formula & system & method & remark & C 1s core-level binding energy (CLBE, from the surface's pre-adsorption vacuum level, aligned to one measured peak) [eV] \\
\hline
non-crystalline Si$_3$N$_4$ functionalized with NH$_2$ at 4.3 groups/nm² and NH at 4.3 groups/nm² & C atom (in a molecule with no bond to the surface; bonded to 3 H and Si; one of 3 alike) of intact adsorbed SiMe3(NMe2), θ = 0.86 nm⁻² & r²SCAN ΔSCF on r²SCAN+rVV10 geometries & its lab check passed, but had no case like this; one small patch, and a learned potential made the glass; the surface is metastable, as it has a lower form & 288.91 \\
hydroxylated α-Al2O3(0001), with 5.1 terminal OH and 5.1 bridging OH per nm² & C atom (in C9H24HfN3; bonded to 3 H and N; one of 3 alike) of the adsorbed product of the step O-H* + Hf(NEtMe)4 → O-Hf(NEtMe)3* + HNEtMe, coverage 0.73 per nm² & PBEsol ΔSCF on r²SCAN+rVV10 geometries & its lab check passed, but had no case like this; the product may have lower forms & 290.28 \\
hydroxylated monoclinic HfO$_2$($\bar{1}$11) slab carrying 2.3 terminal OH groups, 2.3 bridging OH groups and 2.3 H$_2$O molecules per square nanometer of surface & C atom (bonded to 3 F and C; one of 2 alike) of intact adsorbed hexafluoroacetylacetone (enol), θ = 0.76 nm⁻² & PBEsol ΔSCF on r²SCAN+rVV10 geometries & its lab check passed, but had no case like this; at best metastable, as a reacted form is lower; a bond of the surface opens & 296.58 \\
α-cristobalite SiO$_2$(101) at a surface fluorine coverage of 4.9 nm⁻² & C atom (in C2H6N; bonded to 3 H and N; one of 2 alike) of reacted ZrCp(NMe2)3 (split into C9H17FN2Zr (with F from the slab, with no bond to the surface) and C2H6N (on Si)), θ = 0.61 nm⁻² & r²SCAN ΔSCF on r²SCAN+rVV10 geometries & its lab check passed, but had no case like this; other products may be lower & 291.24 \\